Simulation summary

Xe in P6_3/mmc was studied in rVV10, where its energy relative to the face-centred cubic (fcc) structure equals -0.04 meV/atom.